Computed values

crystal  space group  system  theory  remark  result
ScPd3B  Pm-3m, #221  -  PBEsol+U  -  density of states N(E) averaged over approximately EF ± 0.2 eV 0.746 states/eV per atom
Ta2IrGe2  P4/mbm  -  DFT (PBEsol)  -  density of states N(E) averaged over approximately EF ± 0.2 eV 0.799 states/eV per atom
Hf2SnO  Fdd2, #43  P = 6 GPa  r2SCAN+SOC  -  density of states N(E) averaged over approximately EF ± 0.2 eV 0.229 states/eV per atom
1T-niobium disulphide  -  -1.5% [0001] uniaxial strain, lateral dimensions fixed  r2SCAN+rVV10  -  density of states N(E) averaged over approximately EF ± 0.2 eV 0.596 states/eV per atom; ⟨vF⟩ 4.574 10⁵ m/s
Mn3Cu  Pmmn  -2.25% uniaxial strain along [001]  DFT (PBEsol)  doubtful  density of states N(E) averaged over approximately EF ± 0.2 eV 1.063 states/eV per atom; DOS spin polarization near EF 13.05 %; highest spin moment of any atom 0.988 Bohr magnetons; energy relative to the unstrained structure 9.334 meV per atom; uniaxial tensile stress (negative in compression) -8.834 GPa
Ca2Au4GaGe3  P-4m2, #115  ε_[001] = +1%, uniaxial  r2SCAN-L  -  density of states N(E) averaged over approximately EF ± 0.2 eV 0.410 states/eV per atom
Ni2Co7  Immm, #71  +2% equibiaxial strain in (100), other strain components zero  DFT (r2SCAN)  -  density of states N(E) averaged over approximately EF ± 0.2 eV 0.828 states/eV per atom; DOS spin polarization near EF -67.40 %; highest spin moment of any atom 2.013 Bohr magnetons; energy relative to the unstrained structure 13.10 meV per atom; half-trace of the in-plane stress tensor (compression negative) 9.228 GPa
HfNi4Hg  F-43m, #216  -  hybrid DFT (HSE06)  -  density of states N(E) averaged over approximately EF ± 0.2 eV 0.498 states/eV per atom; isotropic shear modulus μ (Hill approximation) 73.63 GPa; isotropic Young's modulus in the Voigt–Reuss–Hill (VRH) scheme 195.1 GPa; c11 268.1 GPa; c12 143.9 GPa; c44 82.52 GPa